When the substitutional-interstitial Mg-N pair (Mg on the Mo site) in Mo (Im-3m) (supercell, N<sub>sites</sub> = 108) is calculated with r²SCAN (remark: not checked against measurements; the interaction reaches far, so further shells and periodic images may matter; only an order of magnitude, with no vibrational entropy), the log10 of the equilibrium association constant K = [XY]/([X][Y]) in dilute solution at 100 °C (pair and free-solute concentrations per host atom) is 10.0 and the log10 of the equilibrium association constant K = [XY]/([X][Y]) in dilute solution at 400 °C (pair and free-solute concentrations per host atom) is 5.7.